Computed values

compound  space group  method  result
L12 Co₃Ta  Pm3̄m, No. 221  SevenNet-l3i5 (machine-learned potential)  minimum optical phonon frequency ω_min at the Γ point (imaginary modes negative) 112.3 cm-1
monoclinic ordered Ba₀.₅Sr₀.₅Au₂  C2/m, No. 12  r²SCAN+D3(BJ)-ATM  calculated bandgap 0.00 eV